{"formula": "step from cyclo[CH₂CH₂CHCHCH₂CHCHCH]* and O* (initial state) to cyclo[CH₂CHCHCH₂CHCHCHCH]* and OH* (final state) on the Rh(100) facet", "xc": "harmonic transition-state theory on rev-vdW-DF2", "remark": "this method missed its lab check on barriers", "log10 k_fwd (s⁻¹ per site, unit coverages) at 200 °C": 4.8, "log10 k_fwd (s⁻¹ per site, unit coverages) at 300 °C": 6.1, "log10 k_fwd (s⁻¹ per site, unit coverages) at 400 °C": 7.1, "base-10 logarithm of the per-site reverse rate constant in s⁻¹ at 300 °C and unit coverages": 0.8}
{"formula": "cyclo[CH₂CH₂CH₂CH₂CHCH]* → cyclo[CH₂CH₂CH₂CHCHCH]* + H* on Ir(100)", "xc": "harmonic transition-state theory on r2SCAN+rVV10//rev-vdW-DF2", "remark": "the same calculation in rev-vdW-DF2 missed its lab check on barriers", "log10 k_fwd (s⁻¹) at 200 °C": 11.4, "log10 k_fwd (s⁻¹) at 300 °C": 11.6, "log10 k_fwd (s⁻¹) at 400 °C": 11.8, "base-10 logarithm of the per-site reverse rate constant in s⁻¹ at 300 °C and unit coverages": 4.9, "log₁₀ of the surface reaction probability per collision from the gas phase at 300 °C": 0.0}
{"formula": "reaction Ru(cod)(CO)3* → Ru(cyclo[CCH2CH2CHCHCH2CH2CH])(CO)3* + H* on Ru(0001) precovered with 7.5 CO per nm²", "case": "1.59 nm² cell, cod: 1,5-cyclooctadiene", "xc": "harmonic transition-state theory on rev-vdW-DF2", "remark": "this method missed its lab check on clean surfaces' barriers; a ligand is bound by another atom than usual; may be too fast, as any rise to the separated fragments isn't counted", "log10 k_fwd (s⁻¹) at 200 °C": 8.4, "log10 k_fwd (s⁻¹) at 300 °C": 9.1, "log10 k_fwd (s⁻¹) at 400 °C": 9.6}
{"formula": "splitting of surface-bound HI into hydrogen and iodine adatoms on the (110) face of molybdenum precovered with 10.7 fluorine atoms per square nanometer", "case": "periodic surface cell of 1.12 square nanometres", "xc": "harmonic transition-state theory on optB88-vdW//rev-vdW-DF2", "remark": "the same calculation in rev-vdW-DF2 missed its lab check on clean surfaces' barriers; an adsorbed state may be short-lived; the layer has a lower arrangement that the search missed; the layer rearranges into a higher form than its reference, and a lower one may exist; the saddle is mainly another motion than the bond's breaking", "log10 k_fwd (s⁻¹) at 200 °C": 13.0, "log10 k_fwd (s⁻¹) at 300 °C": 13.1, "log10 k_fwd (s⁻¹) at 400 °C": 13.1}